First-principles data

At the r²SCAN+D3(BJ)-ATM level, CaS3 [Aea2] (-0.75% biaxial strain in the (001) plane) shows an energy relative to the unstrained cell of 0.581 meV/atom and a mean in-plane stress, positive in tension of -0.570 GPa.

According to PET-OMAD-S (machine-learned potential), Ti2Ge [I4/mmm] has a volume of 15.6 Å³/atom.